| Crystal | Symmetry | Case | Theory | Result |
|---|---|---|---|---|
| Sr2Pd4P3Sb | P-4m2 | - | r2SCAN | lattice constant a 4.345 Å; lattice constant c 10.27 Å |
| Sr2CaSnTe4 | P2/m | bismuth substituting for tin (BiSn), 1-in-4 replacement | r2SCAN | lattice constant a 7.995 Å; lattice constant b 4.697 Å; lattice constant c 8.025 Å; mean distance from the doped site to its 6 nearest neighbours 3.251 Å; change in volume per atom 0.568 % |